DFT results

the Fe-Pt-Ni compound Fe2PtNi in Pmm2, #25 (-0.5% biaxial strain in the (010) plane) was studied in CHGNet 0.3.0 (machine-learned potential), where its strain-induced change in total energy equals 0.234 meV per atom and its direction-averaged in-plane stress σ_ip (positive for tension) equals -0.568 GPa.

Within PET-MAD-S 1.6 (machine-learned potential), the yttrium scandium indium nitride Y2ScInN4 in R3m, #160 (-3% biaxial strain in the (0001) plane) is found to have a strain-induced change in total energy of 30.42 meV per atom and a direction-averaged in-plane stress σ_ip (positive for tension) of -12.78 GPa.

NaBaHfBiO6 in F-43m (-2.25% uniaxial strain along [110]) was studied in DFT (PBE), where its strain-induced change in total energy equals 4.612 meV per atom and its uniaxial stress (tension positive) equals -4.419 GPa.

the indium aluminum nitride In5AlN6 in P-4m2, #115 (+0.75% biaxial strain in the (001) plane) was studied in DFT (PBEsol), where its strain-induced change in total energy equals 0.637 meV per atom and its direction-averaged in-plane stress σ_ip (positive for tension) equals 1.084 GPa.

Within GFN1-xTB (tight binding), Ga2AlAs3 in Cm (-1.5% uniaxial strain along [100], other dimensions held) is found to have a strain-induced change in total energy of 1.755 meV per atom and a uniaxial stress (tension positive) of -1.634 GPa.

Within EAM (force field), C15 ZrFe2 (-1.5% uniaxial strain along [110]) is found to have a strain-induced change in total energy of 2.643 meV per atom and a uniaxial stress (tension positive) of -4.129 GPa.

Within PET-OMAD-S (machine-learned potential), Hf3Zr2C2N3 in R3m, #160 (-1.6% biaxial strain in the (0001) plane) is found to have a strain-induced change in total energy of 8.535 meV per atom and a direction-averaged in-plane stress σ_ip (positive for tension) of -7.333 GPa.

Within SevenNet-0+D3(BJ) (machine-learned potential), 1T-SnSe2 in P-3m1 (-1.5% uniaxial strain along [1-100]) is found to have a strain-induced change in total energy of 1.059 meV per atom and a uniaxial stress (tension positive) of -0.908 GPa.

Within PET-OMat-S (machine-learned potential), the gallium aluminum oxide GaAlO3 in Cm, #8 (+3% biaxial strain in the (100) plane, other dimensions held) is found to have a strain-induced change in total energy of 21.45 meV per atom and a direction-averaged in-plane stress σ_ip (positive for tension) of 10.36 GPa.

Within DFT (r2SCAN), wurtzite GaN in P63mc (+2.4% biaxial strain in the (11-20) plane) is found to have a strain-induced change in total energy of 16.32 meV per atom and a direction-averaged in-plane stress σ_ip (positive for tension) of 9.386 GPa.

zinc-blende AlAs in F-43m (-1.5% uniaxial strain along [111]) was studied in GFN1-xTB (tight binding), where its strain-induced change in total energy equals 1.480 meV per atom and its uniaxial stress (tension positive) equals -1.430 GPa.

Within MACE-MPA-0+D3(BJ) (machine-learned potential), Ga2S2Te in I41md, #109 (-1.2% biaxial strain in the (001) plane) is found to have a strain-induced change in total energy of 1.634 meV per atom and a direction-averaged in-plane stress σ_ip (positive for tension) of -0.866 GPa.

Within DFT (PBEsol), 2H-ScCuO2 (+2.4% biaxial strain in the (10-10) plane, other dimensions held) is found to have a strain-induced change in total energy of 17.51 meV per atom and a direction-averaged in-plane stress σ_ip (positive for tension) of 8.817 GPa.

Within Stillinger-Weber (force field), CdZn3S3Se in Pm, #6 (+1.5% biaxial strain in the (001) plane) is found to have a strain-induced change in total energy of 3.945 meV per atom and a direction-averaged in-plane stress σ_ip (positive for tension) of 1.919 GPa.

α-trisilicon tetranitride (-2% uniaxial strain along [1-100]) was studied in SevenNet-0 (machine-learned potential), where its strain-induced change in total energy equals 4.297 meV per atom and its uniaxial stress (tension positive) equals -6.364 GPa.

Within Vashishta (force field), ZB indium monophosphide (+1% biaxial strain in the (001) plane, other dimensions held) is found to have a strain-induced change in total energy of 2.438 meV per atom and a direction-averaged in-plane stress σ_ip (positive for tension) of 1.508 GPa.